r2SCAN gives Y2PtAu (No. 225) an average atomic basin volume of yttrium from Bader analysis of 14.9 Å^3, an average atomic basin volume of platinum from Bader analysis of 30.0 Å^3 and an average atomic basin volume of gold from Bader analysis of 28.2 Å^3.

r2SCAN predicts that Mg2HfSnN4 (P2/m) has an average atomic basin volume of magnesium from Bader analysis of 4.9 Å^3, an average atomic basin volume of hafnium from Bader analysis of 10.1 Å^3, an average atomic basin volume of tin from Bader analysis of 10.9 Å^3 and an average atomic basin volume of nitrogen from Bader analysis of 14.8 Å^3.

r2SCAN gives Zr2MnAu (No. 123) an average atomic basin volume of zirconium from Bader analysis of 16.6 Å^3, an average atomic basin volume of manganese from Bader analysis of 19.6 Å^3 and an average atomic basin volume of gold from Bader analysis of 24.6 Å^3.

r²SCAN+rVV10 predicts that InGeAsS (No. 156) has an average atomic basin volume of indium from Bader analysis of 21.1 Å^3, an average atomic basin volume of germanium from Bader analysis of 22.1 Å^3, an average atomic basin volume of arsenic from Bader analysis of 28.7 Å^3 and an average atomic basin volume of sulfur from Bader analysis of 29.1 Å^3.

r2SCAN gives ZrRu4Ga3 (No. 166) an average atomic basin volume of zirconium from Bader analysis of 11.6 Å^3, an average atomic basin volume of ruthenium from Bader analysis of 17.1 Å^3 and an average atomic basin volume of gallium from Bader analysis of 11.8 Å^3.

r²SCAN+U+rVV10 gives V6O5F19 (P1) an average atomic basin volume of vanadium from Bader analysis of 6.4 Å^3, an average atomic basin volume of oxygen from Bader analysis of 13.6 Å^3 and an average atomic basin volume of fluorine from Bader analysis of 13.8 Å^3.

r2SCAN predicts that Zr2Ni7 (No. 12) has an average atomic basin volume of zirconium from Bader analysis of 12.9 Å^3 and an average atomic basin volume of nickel from Bader analysis of 12.6 Å^3.

r2SCAN predicts that Ca2Pt4AgSn3 (No. 115) has an average atomic basin volume of calcium from Bader analysis of 14.4 Å^3, an average atomic basin volume of platinum from Bader analysis of 26.1 Å^3, an average atomic basin volume of silver from Bader analysis of 19.2 Å^3 and an average atomic basin volume of tin from Bader analysis of 20.9 Å^3.

r2SCAN gives Sc3AsSe2 (No. 12) an average atomic basin volume of scandium from Bader analysis of 11.4 Å^3, an average atomic basin volume of arsenic from Bader analysis of 29.7 Å^3 and an average atomic basin volume of selenium from Bader analysis of 29.6 Å^3.

r2SCAN predicts that Sc2Co3Pt (R-3m) has an average atomic basin volume of scandium from Bader analysis of 10.8 Å^3, an average atomic basin volume of cobalt from Bader analysis of 14.5 Å^3 and an average atomic basin volume of platinum from Bader analysis of 23.2 Å^3.

r²SCAN+rVV10 gives C6H8Cl2N4 (C2/c) an average atomic basin volume of carbon from Bader analysis of 9.9 Å^3, an average atomic basin volume of hydrogen from Bader analysis of 3.9 Å^3, an average atomic basin volume of nitrogen from Bader analysis of 12.6 Å^3 and an average atomic basin volume of chlorine from Bader analysis of 34.9 Å^3.

r2SCAN predicts that TiNiGe2 (No. 129) has an average atomic basin volume of titanium from Bader analysis of 10.4 Å^3, an average atomic basin volume of nickel from Bader analysis of 12.2 Å^3 and an average atomic basin volume of germanium from Bader analysis of 17.7 Å^3.

r²SCAN+rVV10 predicts that NaCeSe4 (No. 125) has an average atomic basin volume of sodium from Bader analysis of 9.7 Å^3, an average atomic basin volume of cerium from Bader analysis of 20.2 Å^3 and an average atomic basin volume of selenium from Bader analysis of 30.1 Å^3.

r2SCAN gives Sc(Se2O6)(SeO3) (No. 9) an average atomic basin volume of scandium from Bader analysis of 8.4 Å^3, an average atomic basin volume of selenium from Bader analysis of 12.7 Å^3 and an average atomic basin volume of oxygen from Bader analysis of 16.4 Å^3.

r2SCAN predicts that BaSrW2O8 (I-4m2) has an average atomic basin volume of barium from Bader analysis of 23.4 Å^3, an average atomic basin volume of strontium from Bader analysis of 17.8 Å^3, an average atomic basin volume of tungsten from Bader analysis of 11.8 Å^3 and an average atomic basin volume of oxygen from Bader analysis of 19.1 Å^3.

r²SCAN+rVV10 predicts that MgAu2F8 (No. 12) has an average atomic basin volume of magnesium from Bader analysis of 4.7 Å^3, an average atomic basin volume of gold from Bader analysis of 16.1 Å^3 and an average atomic basin volume of fluorine from Bader analysis of 13.8 Å^3.

r2SCAN gives Zr5Ir2Bi2 (No. 64) an average atomic basin volume of zirconium from Bader analysis of 15.4 Å^3, an average atomic basin volume of iridium from Bader analysis of 28.1 Å^3 and an average atomic basin volume of bismuth from Bader analysis of 37.0 Å^3.

r²SCAN+rVV10 predicts that Rb2TaTe3 (No. 2) has an average atomic basin volume of rubidium from Bader analysis of 30.8 Å^3, an average atomic basin volume of tantalum from Bader analysis of 19.6 Å^3 and an average atomic basin volume of tellurium from Bader analysis of 55.3 Å^3.

r²SCAN+rVV10 predicts that RbTlInCl6 (No. 149) has an average atomic basin volume of rubidium from Bader analysis of 28.9 Å^3, an average atomic basin volume of thallium from Bader analysis of 23.8 Å^3, an average atomic basin volume of indium from Bader analysis of 13.6 Å^3 and an average atomic basin volume of chlorine from Bader analysis of 34.5 Å^3.

r2SCAN predicts that PdPtB (No. 31) has an average atomic basin volume of palladium from Bader analysis of 15.3 Å^3, an average atomic basin volume of platinum from Bader analysis of 17.4 Å^3 and an average atomic basin volume of boron from Bader analysis of 6.0 Å^3.

r²SCAN+U+rVV10 predicts that RbMnSbCl6 (No. 149) has an average atomic basin volume of rubidium from Bader analysis of 29.0 Å^3, an average atomic basin volume of manganese from Bader analysis of 11.4 Å^3, an average atomic basin volume of antimony from Bader analysis of 18.7 Å^3 and an average atomic basin volume of chlorine from Bader analysis of 33.9 Å^3.

r2SCAN predicts that SrAgSi3 (I4mm) has an average atomic basin volume of strontium from Bader analysis of 18.2 Å^3, an average atomic basin volume of silver from Bader analysis of 21.8 Å^3 and an average atomic basin volume of silicon from Bader analysis of 19.6 Å^3.

r2SCAN predicts that Zr3Cu4Zn4 (No. 71) has an average atomic basin volume of zirconium from Bader analysis of 14.9 Å^3, an average atomic basin volume of copper from Bader analysis of 15.9 Å^3 and an average atomic basin volume of zinc from Bader analysis of 15.3 Å^3.

r2SCAN predicts that K2B4O7 (P-1) has an average atomic basin volume of potassium from Bader analysis of 19.8 Å^3, an average atomic basin volume of boron from Bader analysis of 1.4 Å^3 and an average atomic basin volume of oxygen from Bader analysis of 15.4 Å^3.

r2SCAN gives Ni2CoS3 (No. 156) an average atomic basin volume of nickel from Bader analysis of 12.0 Å^3, an average atomic basin volume of cobalt from Bader analysis of 12.1 Å^3 and an average atomic basin volume of sulfur from Bader analysis of 20.8 Å^3.

r2SCAN predicts that LaMg2Pt4Al (No. 166) has an average atomic basin volume of lanthanum from Bader analysis of 21.8 Å^3, an average atomic basin volume of magnesium from Bader analysis of 5.4 Å^3, an average atomic basin volume of platinum from Bader analysis of 27.2 Å^3 and an average atomic basin volume of aluminum from Bader analysis of 5.2 Å^3.

r2SCAN predicts that CaTiSb(PO4)3 (No. 161) has an average atomic basin volume of calcium from Bader analysis of 12.8 Å^3, an average atomic basin volume of titanium from Bader analysis of 7.1 Å^3, an average atomic basin volume of antimony from Bader analysis of 18.1 Å^3, an average atomic basin volume of phosphorus from Bader analysis of 2.8 Å^3 and an average atomic basin volume of oxygen from Bader analysis of 16.2 Å^3.

r2SCAN predicts that Zr3NiP2 (Pnma) has an average atomic basin volume of zirconium from Bader analysis of 15.4 Å^3, an average atomic basin volume of nickel from Bader analysis of 13.2 Å^3 and an average atomic basin volume of phosphorus from Bader analysis of 20.6 Å^3.

r²SCAN+U gives CaCu2F6 (No. 12) an average atomic basin volume of calcium from Bader analysis of 11.9 Å^3, an average atomic basin volume of copper from Bader analysis of 9.3 Å^3 and an average atomic basin volume of fluorine from Bader analysis of 15.0 Å^3.

r2SCAN predicts that V4ZnGeC2 (No. 187) has an average atomic basin volume of vanadium from Bader analysis of 9.4 Å^3, an average atomic basin volume of zinc from Bader analysis of 17.6 Å^3, an average atomic basin volume of germanium from Bader analysis of 18.0 Å^3 and an average atomic basin volume of carbon from Bader analysis of 10.7 Å^3.

r²SCAN+rVV10 gives PbCN2 (Pnma) an average atomic basin volume of lead from Bader analysis of 22.9 Å^3, an average atomic basin volume of carbon from Bader analysis of 6.8 Å^3 and an average atomic basin volume of nitrogen from Bader analysis of 16.2 Å^3.

r2SCAN gives Y2PdSe (No. 63) an average atomic basin volume of yttrium from Bader analysis of 16.2 Å^3, an average atomic basin volume of palladium from Bader analysis of 29.9 Å^3 and an average atomic basin volume of selenium from Bader analysis of 31.1 Å^3.